First-principles data

| formula | symmetry | theory | remark | minimum optical phonon frequency ω_min at the Γ point (imaginary modes negative) [cm^-1] |
|---|---|---|---|---|
| FeTi2CSn | P4/mmm | MACE-MPA-0 (machine-learned potential) | not the ground state | -68.03 |